Simulation summary

WC(10-11) [P-6m2]/TiSi2(111) [Fddd] junction by r2SCAN+rVV10 -> work of separation 3.78 J/m², shortest distance across 1.94 Å, contact potential -0.38 eV
CdSe(110) [F-43m]/InP(110) [F-43m] junction by r2SCAN+rVV10 -> work of separation 1.30 J/m², shortest distance across 2.51 Å, interface dipole 0.08 eV